First-principles data

LDA run on ordered Mg0.5Zn1.5SnO4 (Imm2, orthorhombic), neutral Zn vacancy (6-fold site), 28-atom supercell, elemental reference states (remark: doubtful: it includes the strain energy of another functional's geometry) finished: formation energy = 6.22 eV
BEEF-vdW run on B19 VPt (Pmma, orthorhombic) finished: density of states within about 0.2 eV of the Fermi level = 1.038 states/eV per atom, mean Fermi velocity = 3.107 10⁵ m/s
r2SCAN+SOC run on ScRu2Ga2 (P4/mbm, tetragonal), (100) face, 7.0 Å thin film finished: work function = 4.49 eV
r2SCAN+rVV10 run on Ni2SnSb (P-6m2, hexagonal), (11-20) face, 9.8 Å thin film finished: surface energy = 1.51 J/m2